DFT-PBE predicts that the fluorite-type CoSi₂ (111) surface (t_film = 18.6 Å) has a work function of 5.09 eV. As measured, CoSi2 (Fm-3m) has a work function of 4.62 eV (polycrystal). DFT (LDA) predicts that the Hg₂ZnSeTe₂ (100) surface [Imm2] (t_film = 4.4 Å) has an electron affinity of 3.82 eV. RPBE predicts that Ga₄AlP₅ [Imm2] has a calculated widest gap near the Fermi level of 1.803 eV and a calculated gap between filled and empty levels of 1.803 eV. DFT-PBE predicts that Pt₅InAs [P4/mmm] has a lattice constant a of 4.057 Å and a lattice constant c of 7.160 Å. In experiments on it, a = 3.997, c = 7.055 Å (tetragonal). DFT-r2SCAN predicts that the AlBNSb (112̄0) surface [P3m1] (t_film = 6.8 Å) has a surface energy of 0.24 J/m². DFT-HSE06 predicts that the zinc-blende HgTe (110) surface (t_film = 11.5 Å) has a calculated smallest direct gap of 0.963 eV. Measurements on bulk HgTe (zincblende, F-43m) find a band gap of 0.0 eV (298 K, zero-gap, direct). DFT-PBEsol gives lead substituting for indium (site 1 of 3) in ScInN₂ [P3m1] (substituted fraction x = 1/9) a lattice constant a of 3.255 Å, a lattice constant c of 15.77 Å, a mean distance from the doped site to its 6 nearest neighbours of 2.414 Å and a change in volume per atom of 1.490 %. DFT-PBE gives the Rh₂SiGe (010) surface [Pmc2₁] (t_film = 12.9 Å) a calculated band gap of 0.00 eV.